Relaxed structures from a DFT study of the reaction O-Cu(dmap)* + N2H4 → O-Cu(NHNH2)* + Hdmap (co-reactant's ligand exchange; following O-H* + Cu(dmap)2 → O-Cu(dmap)* + Hdmap; the grafted Cu is bonded to one O and one OH of the surface; dmap = 1-dimethylamino-2-propoxo) on α-cristobalite SiO2(101) with 4.9 single silanols per nm²

They can include metastable forms and reference structures, such as a clean host or a free molecule. Learned potentials proposed many of the starting structures, and made any amorphous part.

A slab (C5CuH31N3O65Si32, net moment 1 μB), relaxed in r2SCAN+rVV10 with the first 40 atoms held:
137
Lattice="12.8567 0 0 -2.0524 12.6918 0 0 0 25" pbc="T T F"
H 7.08 2.814 6
H 3.353 5.987 6
H -0.375 9.16 6
H 8.755 12.333 6
H 1.73 0.184 6.474
H 10.859 3.357 6.474
H 7.132 6.53 6.474
H 3.405 9.703 6.474
O 5.86 1.102 7.332
O 2.133 4.275 7.332
O 11.262 7.448 7.332
O 7.535 10.621 7.332
Si 6.589 2.542 7.355
Si 2.862 5.715 7.355
Si -0.866 8.888 7.355
Si 8.264 12.061 7.355
Si 2.254 0.294 7.843
O 9.266 0.518 7.774
Si 11.383 3.467 7.843
O 5.539 3.691 7.774
Si 7.656 6.64 7.843
O 1.812 6.864 7.774
Si 3.929 9.813 7.843
O 10.942 10.037 7.774
O 0 2.816 7.898
O 9.129 5.989 7.898
O 5.402 9.162 7.898
O 1.675 12.335 7.898
Si 5.232 0.017 8.345
O 2.383 1.84 8.29
Si 1.505 3.19 8.345
O 11.512 5.013 8.29
Si 10.634 6.363 8.345
O 7.785 8.186 8.29
Si 6.907 9.536 8.345
O 4.058 11.358 8.29
O 7.806 2.577 8.414
O 4.078 5.75 8.414
O 0.351 8.923 8.414
O 9.48 12.096 8.414
Si 1.648 8.063 8.846
Si 10.785 11.24 8.846
Si 9.107 1.715 8.864
O 10.407 2.675 8.864
Si 5.379 4.895 8.851
O 6.681 5.849 8.864
O 2.952 9.017 8.863
O -0.777 12.202 8.863
O 5.203 0.673 9.819
O 1.508 3.844 9.813
O 10.643 7.009 9.825
O 6.941 10.181 9.821
O 1.435 7.453 10.324
O 10.638 10.643 10.338
O 8.951 1.139 10.371
O 5.198 4.34 10.358
Si 4.593 0.475 11.3
O 0.072 2.24 11.331
Si 0.859 3.649 11.267
O 9.274 5.358 11.319
Si 10.012 6.797 11.292
O 5.455 8.582 11.274
Si 6.279 9.976 11.273
O 1.777 11.747 11.366
O -0.159 4.86 11.589
O 8.981 7.995 11.63
O 5.283 11.205 11.586
O 3.586 1.693 11.664
Si 1.975 7.688 11.831
Si 9.443 1.339 11.91
Si 5.716 4.574 11.876
Si -1.707 10.881 11.854
O 3.436 7.026 12.016
O 7.175 3.933 12.097
O -0.251 10.255 12.147
O 10.921 0.737 12.164
O 2.137 9.253 12.151
O -1.595 12.452 12.203
O 5.825 0.552 12.345
O 9.542 2.909 12.272
O 2.056 3.733 12.346
O 5.841 6.141 12.251
Si 12.474 1.125 12.418
Si 8.715 4.289 12.408
O 11.199 6.87 12.394
Si 4.949 7.482 12.353
O 7.447 9.968 12.393
Si 1.314 10.622 12.458
Si 3.368 2.88 12.748
Si -0.354 5.98 12.742
Si 5.034 12.314 12.747
O 0.938 6.95 12.838
Si 8.794 9.147 12.761
O 10.068 10.143 12.81
O 8.408 0.549 12.883
O 4.669 3.821 12.854
O -0.029 1.722 13.885
O 8.849 4.905 13.903
O 5.155 8.062 13.86
O 1.648 11.093 13.943
H 4.962 8.992 14.023
O 4.647 11.556 14.14
O 3.073 2.292 14.241
H 9.741 5.095 14.216
O -0.689 5.268 14.171
H -1.037 8.984 14.219
H 3.686 11.382 14.187
H -0.301 4.403 14.334
O 8.694 8.527 14.255
H 2.133 2.101 14.378
H 7.949 7.943 14.43
H 0.244 1.056 14.593
H 0.503 8.598 15.008
H 10.381 10.497 15.119
C -0.538 8.871 15.177
Cu 0.383 11.777 15.151
H 4.08 0.964 15.257
H 9.068 12.519 15.351
O 0.941 0.103 15.685
H -1.034 8.075 15.744
N -0.592 10.14 15.918
N 3.832 0.313 16.001
C 10.87 10.603 16.087
H 2.601 12.478 16.278
C 9.434 12.628 16.375
C 10.842 12.07 16.5
H 11.472 0.995 16.634
H 10.342 9.964 16.808
H 2.326 1.133 16.955
H 1.106 9.644 17.048
H 8.748 12.101 17.041
N 3.316 1.004 17.154
H 3.739 1.926 17.195
C 0.08 9.971 17.219
H -1.697 12.161 17.552
H -0.437 9.213 17.82
H 0.095 10.913 17.766

A slab (C5CuH31N3O65Si32, net moment 1 μB), relaxed in r2SCAN+rVV10 with the first 40 atoms held:
137
Lattice="12.8567 0 0 -2.0524 12.6918 0 0 0 25" pbc="T T F"
H 7.08 2.814 6
H 3.353 5.987 6
H -0.375 9.16 6
H 8.755 12.333 6
H 1.73 0.184 6.474
H 10.859 3.357 6.474
H 7.132 6.53 6.474
H 3.405 9.703 6.474
O 5.86 1.102 7.332
O 2.133 4.275 7.332
O 11.262 7.448 7.332
O 7.535 10.621 7.332
Si 6.589 2.542 7.355
Si 2.862 5.715 7.355
Si -0.866 8.888 7.355
Si 8.264 12.061 7.355
Si 2.254 0.294 7.843
O 9.266 0.518 7.774
Si 11.383 3.467 7.843
O 5.539 3.691 7.774
Si 7.656 6.64 7.843
O 1.812 6.864 7.774
Si 3.929 9.813 7.843
O 10.942 10.037 7.774
O 0 2.816 7.898
O 9.129 5.989 7.898
O 5.402 9.162 7.898
O 1.675 12.335 7.898
Si 5.232 0.017 8.345
O 2.383 1.84 8.29
Si 1.505 3.19 8.345
O 11.512 5.013 8.29
Si 10.634 6.363 8.345
O 7.785 8.186 8.29
Si 6.907 9.536 8.345
O 4.058 11.358 8.29
O 7.806 2.577 8.414
O 4.078 5.75 8.414
O 0.351 8.923 8.414
O 9.48 12.096 8.414
Si 1.647 8.063 8.846
Si 10.786 11.24 8.846
Si 9.106 1.716 8.861
O 10.406 2.674 8.864
Si 5.379 4.894 8.852
O 6.681 5.85 8.864
O 2.952 9.017 8.864
O -0.776 12.203 8.863
O 5.202 0.669 9.822
O 1.522 3.847 9.812
O 10.64 7.006 9.827
O 6.945 10.176 9.824
O 1.428 7.448 10.322
O 10.645 10.65 10.342
O 8.935 1.137 10.365
O 5.2 4.337 10.358
Si 4.59 0.471 11.301
O 0.063 2.234 11.288
Si 0.859 3.64 11.26
O 9.259 5.363 11.322
Si 10.01 6.796 11.296
O 5.453 8.576 11.277
Si 6.28 9.968 11.273
O 1.783 11.739 11.375
O -0.157 4.854 11.579
O 8.989 8.001 11.64
O 5.282 11.2 11.578
O 3.58 1.682 11.669
Si 1.968 7.675 11.829
Si 9.439 1.34 11.897
Si 5.707 4.567 11.88
Si -1.705 10.896 11.86
O 3.43 7.016 12.01
O 10.915 0.731 12.13
O 7.167 3.929 12.109
O 2.131 9.241 12.149
O -0.252 10.267 12.165
O -1.594 12.466 12.21
O 5.824 0.549 12.348
O 9.539 2.908 12.263
O 5.834 6.134 12.258
Si 12.463 1.137 12.393
O 2.04 3.706 12.359
Si 8.709 4.287 12.409
O 11.198 6.856 12.397
Si 4.941 7.474 12.353
O 7.442 9.964 12.399
Si 1.319 10.612 12.464
Si -0.356 5.963 12.741
Si 5.04 12.312 12.734
Si 3.358 2.862 12.763
O 0.933 6.939 12.84
Si 8.798 9.154 12.767
O 10.063 10.162 12.812
O 8.409 0.549 12.877
O 4.656 3.813 12.85
O -0.079 1.772 13.85
O 8.856 4.893 13.907
O 5.133 8.06 13.86
H 4.967 8.997 14.008
O 1.677 11.064 13.953
O 4.653 11.556 14.132
H 9.753 5.067 14.216
O -0.686 5.235 14.162
H -1.099 9.116 14.25
H 3.694 11.357 14.151
O 3.102 2.263 14.255
H -0.327 4.351 14.297
O 8.707 8.542 14.266
H 7.982 7.935 14.442
H 2.175 2.075 14.454
H 0.272 1.143 14.558
H 0.448 8.689 15.004
H 4.548 0.701 15.071
H 10.407 10.711 15.14
Cu 0.451 11.887 15.126
C -0.58 8.997 15.196
H 11.184 0.085 15.463
O 1.042 0.259 15.639
H -1.086 8.222 15.783
N 4.051 0.32 15.874
N -0.575 10.273 15.928
C 10.911 10.799 16.104
H 2.874 11.286 16.27
H 3.713 1.108 16.414
C 11.621 0.188 16.459
C -1.897 12.269 16.505
H 11.666 1.249 16.706
N 2.834 12.196 16.718
H 3.786 12.554 16.68
H 10.361 10.19 16.834
H 1.088 9.668 17.058
C 0.091 10.073 17.227
H 8.908 12.386 17.175
H -1.522 12.353 17.538
H -0.478 9.363 17.841
H 0.184 11.016 17.763

A slab (C5CuH31N3O65Si32, net moment 1 μB), relaxed in r2SCAN+rVV10 with the first 40 atoms held:
137
Lattice="12.8567 0 0 -2.0524 12.6918 0 0 0 25" pbc="T T F"
H 7.08 2.814 6
H 3.353 5.987 6
H -0.375 9.16 6
H 8.755 12.333 6
H 1.73 0.184 6.474
H 10.859 3.357 6.474
H 7.132 6.53 6.474
H 3.405 9.703 6.474
O 5.86 1.102 7.332
O 2.133 4.275 7.332
O 11.262 7.448 7.332
O 7.535 10.621 7.332
Si 6.589 2.542 7.355
Si 2.862 5.715 7.355
Si -0.866 8.888 7.355
Si 8.264 12.061 7.355
Si 2.254 0.294 7.843
O 9.266 0.518 7.774
Si 11.383 3.467 7.843
O 5.539 3.691 7.774
Si 7.656 6.64 7.843
O 1.812 6.864 7.774
Si 3.929 9.813 7.843
O 10.942 10.037 7.774
O 0 2.816 7.898
O 9.129 5.989 7.898
O 5.402 9.162 7.898
O 1.675 12.335 7.898
Si 5.232 0.017 8.345
O 2.383 1.84 8.29
Si 1.505 3.19 8.345
O 11.512 5.013 8.29
Si 10.634 6.363 8.345
O 7.785 8.186 8.29
Si 6.907 9.536 8.345
O 4.058 11.358 8.29
O 7.806 2.577 8.414
O 4.078 5.75 8.414
O 0.351 8.923 8.414
O 9.48 12.096 8.414
Si 1.647 8.062 8.846
Si 10.786 11.241 8.847
Si 9.105 1.716 8.86
O 10.406 2.674 8.864
Si 5.379 4.895 8.851
O 6.681 5.85 8.864
O 2.952 9.017 8.864
O -0.776 12.203 8.863
O 5.202 0.671 9.821
O 1.527 3.844 9.815
O 10.64 7.005 9.828
O 6.946 10.174 9.824
O 1.427 7.445 10.321
O 10.647 10.654 10.345
O 8.925 1.138 10.363
O 5.2 4.336 10.356
Si 4.591 0.465 11.3
O 0.059 2.226 11.271
Si 0.86 3.63 11.259
O 9.259 5.36 11.322
Si 10.013 6.791 11.298
O 5.456 8.57 11.276
Si 6.283 9.963 11.274
O 1.787 11.73 11.363
O -0.154 4.844 11.579
O 8.994 7.997 11.644
O 5.282 11.193 11.58
O 3.577 1.669 11.68
Si 1.968 7.668 11.828
Si 9.434 1.336 11.893
Si 5.706 4.563 11.878
Si -1.704 10.897 11.863
O 3.431 7.01 12.005
O 10.91 0.722 12.112
O 7.166 3.923 12.107
O 2.13 9.234 12.148
O -0.25 10.272 12.169
O -1.596 12.468 12.22
O 5.824 0.541 12.347
O 9.538 2.904 12.262
O 5.835 6.129 12.259
Si 12.453 1.137 12.382
O 2.033 3.684 12.368
Si 8.708 4.283 12.407
O 11.201 6.846 12.398
Si 4.942 7.469 12.351
O 7.445 9.958 12.399
Si 1.324 10.609 12.458
Si -0.353 5.953 12.742
Si 5.04 12.306 12.734
Si 3.358 2.852 12.771
O 4.652 3.81 12.844
O 0.934 6.931 12.839
Si 8.802 9.152 12.771
O 10.065 10.162 12.815
O 8.408 0.545 12.877
O -0.112 1.788 13.836
O 8.853 4.889 13.907
O 5.13 8.056 13.858
O 1.697 11.066 13.942
H 4.966 8.994 14.006
H 3.694 11.343 14.143
O 4.652 11.553 14.133
H 9.75 5.064 14.216
O -0.681 5.222 14.162
O 3.135 2.263 14.27
H -0.335 4.33 14.284
O 8.711 8.542 14.27
H -1.136 9.189 14.282
H 7.99 7.929 14.444
H 0.285 1.184 14.536
H 2.226 2.045 14.514
H 4.651 0.674 15.041
H 0.417 8.731 15.003
Cu 0.505 11.932 15.111
C -0.598 9.065 15.216
H 10.433 10.83 15.188
H 11.244 0.223 15.578
O 1.122 0.341 15.625
N 4.138 0.327 15.849
H -1.11 8.306 15.82
N -0.545 10.344 15.94
C 10.96 10.908 16.141
H 2.912 11.279 16.294
H 3.822 1.137 16.369
C 11.737 0.331 16.547
C -1.797 12.379 16.533
N 2.894 12.201 16.718
H 3.854 12.532 16.676
H 11.821 1.395 16.771
H 10.408 10.319 16.887
H 1.121 9.696 17.039
C 0.141 10.132 17.227
H 9.054 12.559 17.308
H -1.375 12.457 17.548
H 0.274 11.073 17.757
H -0.436 9.441 17.856

A slab (C5CuH31N3O65Si32, net moment 1 μB), relaxed in r2SCAN+rVV10 with the first 40 atoms held:
137
Lattice="12.8567 0 0 -2.0524 12.6918 0 0 0 25" pbc="T T F"
H 7.08 2.814 6
H 3.353 5.987 6
H -0.375 9.16 6
H 8.755 12.333 6
H 1.73 0.184 6.474
H 10.859 3.357 6.474
H 7.132 6.53 6.474
H 3.405 9.703 6.474
O 5.86 1.102 7.332
O 2.133 4.275 7.332
O 11.262 7.448 7.332
O 7.535 10.621 7.332
Si 6.589 2.542 7.355
Si 2.862 5.715 7.355
Si -0.866 8.888 7.355
Si 8.264 12.061 7.355
Si 2.254 0.294 7.843
O 9.266 0.518 7.774
Si 11.383 3.467 7.843
O 5.539 3.691 7.774
Si 7.656 6.64 7.843
O 1.812 6.864 7.774
Si 3.929 9.813 7.843
O 10.942 10.037 7.774
O 0 2.816 7.898
O 9.129 5.989 7.898
O 5.402 9.162 7.898
O 1.675 12.335 7.898
Si 5.232 0.017 8.345
O 2.383 1.84 8.29
Si 1.505 3.19 8.345
O 11.512 5.013 8.29
Si 10.634 6.363 8.345
O 7.785 8.186 8.29
Si 6.907 9.536 8.345
O 4.058 11.358 8.29
O 7.806 2.577 8.414
O 4.078 5.75 8.414
O 0.351 8.923 8.414
O 9.48 12.096 8.414
Si 1.648 8.063 8.846
Si 10.785 11.24 8.846
Si 9.106 1.715 8.863
O 10.406 2.675 8.864
Si 5.379 4.895 8.851
O 6.681 5.849 8.864
O 2.952 9.017 8.864
O -0.777 12.203 8.863
O 5.203 0.675 9.818
O 1.51 3.842 9.814
O 10.642 7.008 9.826
O 6.941 10.181 9.822
O 1.434 7.453 10.325
O 10.639 10.643 10.339
O 8.948 1.137 10.37
O 5.198 4.339 10.358
Si 4.594 0.473 11.299
O 0.072 2.236 11.327
Si 0.86 3.644 11.267
O 9.276 5.355 11.321
Si 10.013 6.794 11.294
O 5.458 8.578 11.275
Si 6.281 9.973 11.274
O 1.783 11.742 11.36
O -0.157 4.855 11.59
O 8.982 7.991 11.635
O 5.282 11.2 11.589
O 3.584 1.687 11.667
Si 1.976 7.685 11.831
Si 9.442 1.336 11.908
Si 5.716 4.571 11.876
Si -1.705 10.88 11.854
O 3.437 7.024 12.015
O 7.175 3.929 12.095
O -0.248 10.255 12.147
O 10.92 0.732 12.158
O 2.138 9.25 12.156
O -1.595 12.45 12.207
O 5.826 0.551 12.342
O 9.543 2.905 12.272
O 5.842 6.137 12.253
Si 12.472 1.122 12.415
O 2.055 3.725 12.35
Si 8.715 4.285 12.408
O 11.202 6.866 12.394
Si 4.951 7.478 12.353
O 7.45 9.968 12.392
Si 1.317 10.621 12.455
Si -0.352 5.976 12.742
Si 5.034 12.312 12.747
Si 3.369 2.874 12.751
O 0.939 6.945 12.838
Si 8.795 9.146 12.763
O 10.072 10.139 12.81
O 8.408 0.546 12.883
O 4.669 3.817 12.852
O -0.038 1.725 13.882
O 8.846 4.898 13.905
O 5.154 8.059 13.86
O 1.654 11.099 13.938
H 4.952 8.987 14.024
O 4.643 11.557 14.142
O 3.082 2.287 14.246
H 9.738 5.089 14.219
O -0.685 5.263 14.172
H -1.029 8.991 14.216
H 3.681 11.383 14.184
H -0.307 4.391 14.328
O 8.692 8.533 14.26
H 2.145 2.094 14.392
H 7.936 7.966 14.441
H 0.241 1.063 14.589
H 0.515 8.607 15
H 10.393 10.506 15.117
Cu 0.393 11.785 15.149
C -0.526 8.878 15.173
H 4.095 0.974 15.282
H 9.077 12.528 15.362
O 0.952 0.112 15.686
H -1.019 8.079 15.74
N -0.58 10.145 15.916
N 3.846 0.306 16.013
C 10.882 10.609 16.086
H 2.613 12.464 16.278
C 9.448 12.633 16.385
C 10.856 12.076 16.502
H 11.486 0.999 16.649
H 10.353 9.97 16.805
H 2.343 1.122 16.976
H 1.119 9.647 17.042
H 8.764 12.103 17.051
N 3.329 0.969 17.182
C 0.094 9.975 17.215
H 3.768 1.881 17.262
H -1.679 12.163 17.554
H -0.423 9.218 17.817
H 0.112 10.917 17.763

A slab (CuH18N2O64Si32, net moment 1 μB), relaxed in r2SCAN+rVV10 with the first 40 atoms held:
117
Lattice="12.8567 0 0 -2.0524 12.6918 0 0 0 25" pbc="T T F"
H 7.08 2.814 6
H 3.353 5.987 6
H -0.375 9.16 6
H 8.755 12.333 6
H 1.73 0.184 6.474
H 10.859 3.357 6.474
H 7.132 6.53 6.474
H 3.405 9.703 6.474
O 5.86 1.102 7.332
O 2.133 4.275 7.332
O 11.262 7.448 7.332
O 7.535 10.621 7.332
Si 6.589 2.542 7.355
Si 2.862 5.715 7.355
Si -0.866 8.888 7.355
Si 8.264 12.061 7.355
Si 2.254 0.294 7.843
O 9.266 0.518 7.774
Si 11.383 3.467 7.843
O 5.539 3.691 7.774
Si 7.656 6.64 7.843
O 1.812 6.864 7.774
Si 3.929 9.813 7.843
O 10.942 10.037 7.774
O 0 2.816 7.898
O 9.129 5.989 7.898
O 5.402 9.162 7.898
O 1.675 12.335 7.898
Si 5.232 0.017 8.345
O 2.383 1.84 8.29
Si 1.505 3.19 8.345
O 11.512 5.013 8.29
Si 10.634 6.363 8.345
O 7.785 8.186 8.29
Si 6.907 9.536 8.345
O 4.058 11.358 8.29
O 7.806 2.577 8.414
O 4.078 5.75 8.414
O 0.351 8.923 8.414
O 9.48 12.096 8.414
Si 1.65 8.066 8.846
Si 10.778 11.239 8.847
Si 9.105 1.717 8.858
O 10.406 2.675 8.865
Si 5.374 4.892 8.853
O 6.682 5.843 8.867
O 2.955 9.018 8.864
O -0.774 12.192 8.864
O 5.29 0.664 9.816
O 1.525 3.84 9.825
O 10.643 6.973 9.842
O 6.952 10.172 9.825
O 1.449 7.475 10.332
O 10.563 10.664 10.338
O 8.929 1.141 10.361
O 5.149 4.331 10.352
O 0.143 2.143 11.245
Si 4.664 0.406 11.274
Si 0.911 3.566 11.288
Si 10.055 6.746 11.326
O 5.587 8.485 11.293
Si 6.344 9.916 11.292
O 1.861 11.677 11.286
O 9.274 5.329 11.368
O 3.628 1.599 11.6
O 5.306 11.1 11.644
O -0.114 4.747 11.698
O 9.038 7.947 11.691
Si 2.017 7.694 11.83
Si -1.688 10.851 11.827
Si 9.444 1.308 11.89
Si 5.683 4.484 11.872
O -0.22 10.205 11.92
O 7.155 3.83 11.993
O 3.482 7.034 11.98
O 10.931 0.711 12.081
O 2.17 9.249 12.212
O -1.573 12.412 12.232
O 9.526 2.866 12.315
O 5.832 6.034 12.314
O 5.849 0.455 12.375
Si 12.475 1.081 12.357
O 2.092 3.581 12.391
Si 8.669 4.233 12.386
O 11.265 6.785 12.398
Si 5.002 7.417 12.366
O 7.534 9.956 12.389
Si 1.293 10.616 12.38
Si 3.396 2.7 12.76
Si -0.27 5.937 12.785
O 1.001 6.928 12.831
Si 8.864 9.127 12.789
O 10.169 10.078 12.844
Si 5.077 12.24 12.775
O 8.439 0.493 12.865
O 4.672 3.692 12.86
O -0.209 1.742 13.837
O 8.783 4.902 13.867
O 5.195 8.007 13.871
O 1.402 11.198 13.872
H 4.965 8.928 14.037
H 3.324 1.026 14.247
H 0.696 1.778 14.174
O 3.052 1.949 14.165
O 4.77 11.521 14.203
O -0.434 5.348 14.299
O 8.742 8.542 14.301
H -0.657 4.416 14.377
H 3.828 11.484 14.419
H 7.95 8.04 14.512
H 8.492 4.375 14.614
Cu 0.607 9.897 14.875
H 10.777 8.638 15.153
H 11.278 7.016 15.35
N -0.121 8.381 15.526
N 11.45 7.996 15.551
H 0.462 7.568 15.703

A slab (CuH18N2O64Si32, net moment 1 μB), relaxed in r2SCAN+rVV10 with the first 40 atoms held:
117
Lattice="12.8567 0 0 -2.0524 12.6918 0 0 0 25" pbc="T T F"
H 7.08 2.814 6
H 3.353 5.987 6
H -0.375 9.16 6
H 8.755 12.333 6
H 1.73 0.184 6.474
H 10.859 3.357 6.474
H 7.132 6.53 6.474
H 3.405 9.703 6.474
O 5.86 1.102 7.332
O 2.133 4.275 7.332
O 11.262 7.448 7.332
O 7.535 10.621 7.332
Si 6.589 2.542 7.355
Si 2.862 5.715 7.355
Si -0.866 8.888 7.355
Si 8.264 12.061 7.355
Si 2.254 0.294 7.843
O 9.266 0.518 7.774
Si 11.383 3.467 7.843
O 5.539 3.691 7.774
Si 7.656 6.64 7.843
O 1.812 6.864 7.774
Si 3.929 9.813 7.843
O 10.942 10.037 7.774
O 0 2.816 7.898
O 9.129 5.989 7.898
O 5.402 9.162 7.898
O 1.675 12.335 7.898
Si 5.232 0.017 8.345
O 2.383 1.84 8.29
Si 1.505 3.19 8.345
O 11.512 5.013 8.29
Si 10.634 6.363 8.345
O 7.785 8.186 8.29
Si 6.907 9.536 8.345
O 4.058 11.358 8.29
O 7.806 2.577 8.414
O 4.078 5.75 8.414
O 0.351 8.923 8.414
O 9.48 12.096 8.414
Si 10.778 11.238 8.835
Si 9.107 1.716 8.857
O 10.407 2.675 8.864
Si 5.377 4.891 8.858
O 6.68 5.846 8.865
Si 1.65 8.069 8.856
O 2.957 9.017 8.862
O -0.777 12.195 8.866
O 5.286 0.665 9.816
O 1.526 3.821 9.832
O 10.621 6.999 9.832
O 6.938 10.166 9.829
O 10.55 10.612 10.299
O 8.954 1.126 10.357
O 5.177 4.33 10.362
O 1.443 7.541 10.368
O 1.836 11.654 11.231
Si 4.626 0.394 11.257
O 0.067 2.201 11.297
Si 0.881 3.602 11.289
O 9.231 5.325 11.295
Si 9.991 6.754 11.297
O 5.516 8.509 11.293
Si 6.3 9.927 11.286
O 3.585 1.592 11.567
O -0.104 4.826 11.641
O 5.28 11.134 11.619
O 8.965 7.941 11.692
Si -1.729 10.83 11.788
Si 9.429 1.329 11.895
Si 5.666 4.503 11.9
Si 1.959 7.743 11.893
O -0.261 10.194 11.937
O 7.142 3.887 12.099
O 3.421 7.082 12.058
O -1.599 12.409 12.113
O 10.902 0.714 12.172
O 9.528 2.894 12.264
O 5.766 6.059 12.323
O 2.103 9.288 12.342
O 5.79 0.445 12.383
Si 12.462 1.067 12.353
O 2.047 3.577 12.412
Si 8.68 4.264 12.397
O 11.181 6.794 12.391
Si 4.956 7.451 12.393
O 7.473 9.957 12.399
Si 1.237 10.667 12.387
Si 3.363 2.688 12.736
O 4.632 3.684 12.845
Si -0.348 5.965 12.77
Si 8.811 9.129 12.786
O 10.095 10.107 12.796
Si 5.046 12.261 12.761
O 8.393 0.534 12.852
O 0.923 6.955 12.858
O 1.306 11.421 13.802
O -0.106 1.568 13.889
O 8.819 4.889 13.887
O 5.202 8.049 13.885
H 0.833 1.711 14.094
O 3.009 1.898 14.122
H 4.966 8.968 14.056
H 3.305 0.975 14.16
H 9.71 5.039 14.222
O -0.701 5.295 14.211
O 4.782 11.523 14.19
O 8.71 8.6 14.318
H 7.958 8.037 14.532
H 3.861 11.539 14.474
H -0.108 4.629 14.565
Cu -0.202 11.253 14.79
H 12.209 0.03 15.13
N 11.041 10.979 15.536
H 9.085 11.428 15.5
N 10.007 11.834 15.599
H 10.715 10.043 15.754

A slab (CuH18N2O64Si32, net moment 1 μB), relaxed in r2SCAN+rVV10 with the first 40 atoms held:
117
Lattice="12.8567 0 0 -2.0524 12.6918 0 0 0 25" pbc="T T F"
H 7.08 2.814 6
H 3.353 5.987 6
H -0.375 9.16 6
H 8.755 12.333 6
H 1.73 0.184 6.474
H 10.859 3.357 6.474
H 7.132 6.53 6.474
H 3.405 9.703 6.474
O 5.86 1.102 7.332
O 2.133 4.275 7.332
O 11.262 7.448 7.332
O 7.535 10.621 7.332
Si 6.589 2.542 7.355
Si 2.862 5.715 7.355
Si -0.866 8.888 7.355
Si 8.264 12.061 7.355
Si 2.254 0.294 7.843
O 9.266 0.518 7.774
Si 11.383 3.467 7.843
O 5.539 3.691 7.774
Si 7.656 6.64 7.843
O 1.812 6.864 7.774
Si 3.929 9.813 7.843
O 10.942 10.037 7.774
O 0 2.816 7.898
O 9.129 5.989 7.898
O 5.402 9.162 7.898
O 1.675 12.335 7.898
Si 5.232 0.017 8.345
O 2.383 1.84 8.29
Si 1.505 3.19 8.345
O 11.512 5.013 8.29
Si 10.634 6.363 8.345
O 7.785 8.186 8.29
Si 6.907 9.536 8.345
O 4.058 11.358 8.29
O 7.806 2.577 8.414
O 4.078 5.75 8.414
O 0.351 8.923 8.414
O 9.48 12.096 8.414
Si 9.106 1.719 8.848
Si 10.779 11.236 8.85
O 10.409 2.674 8.867
Si 5.377 4.892 8.854
O 6.681 5.846 8.866
Si 1.65 8.067 8.856
O 2.955 9.018 8.862
O -0.778 12.198 8.864
O 5.229 0.655 9.832
O 1.522 3.848 9.813
O 10.644 7.006 9.826
O 6.963 10.168 9.823
O 8.923 1.134 10.345
O 10.577 10.653 10.339
O 5.191 4.318 10.357
O 1.457 7.504 10.356
Si 4.614 0.405 11.305
O 0.143 2.199 11.314
Si 0.897 3.632 11.273
O 9.263 5.357 11.313
Si 10.017 6.79 11.294
O 5.502 8.538 11.28
Si 6.318 9.936 11.275
O 1.794 11.685 11.325
O -0.134 4.817 11.623
O 8.993 7.986 11.646
O 5.31 11.163 11.575
O 3.617 1.623 11.694
Si 9.455 1.346 11.857
Si 5.719 4.523 11.876
Si 1.978 7.714 11.879
Si -1.726 10.836 11.85
O -0.268 10.189 12.014
O 10.925 0.707 12.062
O 7.186 3.886 12.074
O 3.447 7.059 12.053
O 9.579 2.907 12.233
O -1.598 12.412 12.219
Si 12.468 1.08 12.342
O 5.832 6.085 12.261
O 2.116 9.263 12.291
O 5.835 0.438 12.381
O 2.096 3.681 12.352
Si 8.721 4.272 12.387
O 11.206 6.83 12.389
Si 4.98 7.451 12.366
O 7.47 9.96 12.402
Si 1.238 10.631 12.456
Si 5.108 12.275 12.725
Si 3.391 2.808 12.773
Si -0.344 5.96 12.759
O 0.95 6.917 12.847
Si 8.806 9.123 12.795
O 10.08 10.113 12.842
O 8.435 0.569 12.851
O 4.7 3.745 12.87
O -0.14 1.737 13.834
O 8.835 4.847 13.899
O 5.251 8.014 13.871
O 1.329 11.227 13.915
H 5.057 8.938 14.057
H 9.706 5.132 14.201
O -0.699 5.255 14.185
O 4.935 11.527 14.177
O 3.063 2.218 14.262
O 8.647 8.485 14.271
H 2.13 1.991 14.366
H -0.248 4.431 14.388
H 7.829 8.007 14.442
H 4.003 11.335 14.392
H 12.388 1.218 14.573
Cu 2.175 12.489 14.842
H 6.993 0.271 15.725
N 5.178 1.054 15.71
H 4.768 1.969 15.869
N 6.453 1.021 16.144
H 6.927 1.914 16.183
